Computed values

[HSE06+D3] IBr3 (No. 2), at 1 GPa: computed bandgap = 2.0 eV
[DFT-r2SCAN] LaMnPtGe2 (I-4m2), -2% biaxial strain in the (001) plane: computed bandgap = 0.0 eV